First-principles data

## tetragonal K3Ta(O2)4 in I-42m, #121
DFT (r2SCAN) results
shear modulus μ: 19 GPa
modulus of elasticity: 48 GPa

## orthorhombic Ca2Pt3Sn5 in Pnma, #62
DFT (r2SCAN) results
shear modulus μ: 41 GPa
modulus of elasticity: 107 GPa

## orthorhombic Mn5GeSi2 in Amm2, #38
r2SCAN+rVV10 results
shear modulus μ: 83 GPa
modulus of elasticity: 209 GPa

## rhombohedral KSmSe2 in R-3m, #166
r2SCAN+rVV10 results
shear modulus μ: 26 GPa
modulus of elasticity: 65 GPa

## tetragonal ThPdGa5 in P4/mmm, #123
DFT (r2SCAN) results
shear modulus μ: 52 GPa
modulus of elasticity: 131 GPa

## Pd3Tl2P in Cmcm
DFT (r2SCAN) results
shear modulus μ: 27 GPa
modulus of elasticity: 74 GPa

## tetragonal ScTi2Co3 in P4/mmm, #123
DFT (r2SCAN) results
shear modulus μ: 85 GPa
modulus of elasticity: 213 GPa

## triclinic BiMnVO5 in P-1, #2
r2SCAN+U results
shear modulus μ: 30 GPa
modulus of elasticity: 76 GPa

## rhombohedral BiSbSi2Te6 in R3, #146
r2SCAN+rVV10 results
shear modulus μ: 14 GPa
modulus of elasticity: 35 GPa

## trigonal FeCo2 in P-3m1, #164
DFT (r2SCAN) results
shear modulus μ: 116 GPa
modulus of elasticity: 293 GPa

## trigonal Er2AsBr2 in P-3m1, #164
r2SCAN+D4 results
shear modulus μ: 17 GPa
modulus of elasticity: 43 GPa

## monoclinic Gd2GeO5 in P2_1/c, #14
DFT (r2SCAN) results
shear modulus μ: 48 GPa
modulus of elasticity: 126 GPa

## tetragonal Y2SnTe in P4/mmm, #123
r2SCAN+rVV10 results
shear modulus μ: 33 GPa
modulus of elasticity: 84 GPa

## tetragonal Rb2UO4 in I4/mmm, #139
DFT (r2SCAN) results
shear modulus μ: 27 GPa
modulus of elasticity: 70 GPa

## LiCaSb in Pnma
DFT (r2SCAN) results
shear modulus μ: 29 GPa
modulus of elasticity: 70 GPa

## tetragonal SrMn2P2 in I4/mmm, #139
DFT (r2SCAN) results
shear modulus μ: 29 GPa
modulus of elasticity: 74 GPa

## hexagonal NdNi6Ge4 in P-6m2, #187
DFT (LDA) results
shear modulus μ: 64 GPa
modulus of elasticity: 172 GPa

## tetragonal LiDy4Se5 in I4/m, #87
DFT (r2SCAN) results
shear modulus μ: 43 GPa
modulus of elasticity: 108 GPa

## LuGaO3 in P63/mmc
DFT (r2SCAN) results
shear modulus μ: 84 GPa
modulus of elasticity: 220 GPa

## Sc2CoAl4Ge2 in I4/mmm
DFT (r2SCAN) results
shear modulus μ: 70 GPa
modulus of elasticity: 172 GPa

## tetragonal Sc2Fe in I4/mmm, #139
DFT (r2SCAN) results
shear modulus μ: 44 GPa
modulus of elasticity: 109 GPa

## orthorhombic BaAg3Zn2 in Cmcm, #63
r2SCAN+rVV10 results
shear modulus μ: 21 GPa
modulus of elasticity: 56 GPa

## Ho3CO2 in C2/c
DFT (r2SCAN) results
shear modulus μ: 113 GPa
modulus of elasticity: 275 GPa

## monoclinic TiV4W in C2/m, #12
DFT (r2SCAN) results
shear modulus μ: 69 GPa
modulus of elasticity: 179 GPa

## hexagonal Nd6OsTe2 in P-62m, #189
DFT (r2SCAN) results
shear modulus μ: 26 GPa
modulus of elasticity: 67 GPa

## Fe31P in Fm-3m
DFT (r2SCAN) results
shear modulus μ: 64 GPa
modulus of elasticity: 171 GPa

## hexagonal Zr10Ga3Sb3 in P-62m, #189
DFT (r2SCAN) results
shear modulus μ: 64 GPa
modulus of elasticity: 162 GPa

## Y6RuZn5 in Cmmm
DFT (r2SCAN) results
shear modulus μ: 38 GPa
modulus of elasticity: 97 GPa

## hexagonal Zr5Sn3S in P6_3/mcm, #193
DFT (r2SCAN) results
shear modulus μ: 76 GPa
modulus of elasticity: 188 GPa

## tetragonal Li2Sr2Nb3O10 in I4/mmm, #139
r2SCAN+rVV10 results
shear modulus μ: 80 GPa
modulus of elasticity: 198 GPa

## trigonal Hf6CO in P-31c, #163
r2SCAN+rVV10 results
shear modulus μ: 86 GPa
modulus of elasticity: 217 GPa

## monoclinic La2PtGe in P2_1/m, #11
r2SCAN+rVV10 results
shear modulus μ: 28 GPa
modulus of elasticity: 74 GPa